Computed values

1. gaseous VO2(OH), name: hydroxodioxovanadium: CCSD(T)//ωB97X-D3(BJ) (remark: not checked against measurements) adiabatic ionization energy 10.77 eV, VEA 1.92 eV, EA_ad 2.34 eV